Simulation summary

Within rev-vdW-DF2//r2SCAN+rVV10, the reaction Hf* + 2 Al(CH3)3(g) → [2 Al in Hf's place, with 2 CH3 adsorbed]* + Hf(CH3)4(g) at a top Hf atom (originally bonded to 6 O) on HfO2(-111) (monoclinic phase, bare surface) (1.31 nm² cell) (remark: not checked against measurements; a state may be metastable) is found to have a reaction energy of the conversion of -0.05 eV.

Within RPBE//r2SCAN+rVV10, the reaction Al* + TiCl4(g) → [1 Ti in Al's place, with 1 Cl adsorbed]* + AlCl3(g) at a top Al atom (originally bonded to 3 O) on bare amorphous Al2O3 (1.11 nm² cell) (remark: not checked against measurements; one patch of a glass that a learned potential made) is found to have a reaction energy of the conversion of -0.50 eV.

The reaction Cu* + AlCl3(g) → [1 Al in Cu's place, with 2 Cl adsorbed]* + CuCl(g) at a top Cu atom (originally bonded to 1 O) on bare Cu2O(111) (1.24 nm² cell) was studied in r2SCAN+rVV10 (remark: not checked against measurements; a state may be metastable), where its reaction energy of the conversion equals -1.00 eV.

The reaction Co* + SiCl4(g) → [1 Si in Co's place, with 2 Cl adsorbed]* + CoCl2(g) at a top Co atom (originally bonded to 5 O) on clean CoO(100) (1.42 nm² cell) was studied in r2SCAN+rVV10 (remark: not checked against measurements), where its reaction energy of the conversion equals -1.31 eV.